Computed values

ωB97M-V//ωB97X-D3(BJ) predicts that the gas-phase dissociation Ru(CO)2(NH3)⁺ → Ru(CO)2⁺ + NH3 (remark: not checked against measurements; unsure, as CCSD(T) disagrees) has a reaction energy for dissociation at 0 K of 2.19 eV.
BEEF-vdW on rev-vdW-DF2 geometries gives an ordered monolayer of the amine C4H11N (R-NH2 → RNH2*, R = butyl) on pristine m-ZrO₂(-111) (2.25 molecules per square nanometre, with 1 in the computational cell) (remark: not checked against measurements) an energy of reaction per attached molecule starting from the unfunctionalised substrate and the gas (negative if downhill) of -1.18 eV.
r2SCAN ΔSCF on r2SCAN+rVV10 geometries predicts that a Cl atom (bonded to Si of the surface) of reacted SiH2Cl2 (split into ClH2Si (on Ni and Si) and Cl (on Si)) on bare NiSi(010), in the setting Pnma, whose b is the shortest axis (coverage 0.89 per nm²) (remark: not checked against measurements; the thin slab distorts; the surface is metastable, as it has a lower form; other products may be lower) has a Cl 2p3/2 binding energy shift relative to Cl bonded to Si in gas-phase SiH₂Cl₂ (work function of the adsorbate-free surface added) of -2.97 eV, an initial-state term of ΔEB(Cl 2p3/2) relative to Cl attached to Si in SiH₂Cl₂ gas, after adding the work function Φ of the adsorbate-free surface of -0.12 eV and a Cl 2p3/2 BE shift due to final-state effects, referenced to Cl bound to Si in SiH₂Cl₂ vapor (WF of the adsorbate-free surface added to the BE) of -2.85 eV.
transition-state theory on HSE06-D3(BJ)//r2SCAN+rVV10 gives the reaction C6H5S* + H2 → PhSH + H* at a full inhibitor layer of benzenethiol (bound by PhSH + OH* → C6H5S* + H2O; 2.7 per nm²) on a-Al₂O₃ slab with 7.2 surface OH per nm² (1.11 nm² periodic slab, gas held at 10 Pa) (remark: r2SCAN+rVV10 missed its lab check on layers' densities and losses; one patch of a glass that a learned potential made; the reference surface relaxed to a lower form; the slab has a lower form) an Arrhenius activation energy for desorption of the gaseous product at 250 °C of 1.07 eV and a log10 of the desorption rate constant of the gaseous product in s⁻¹ at 250 °C of 7.6.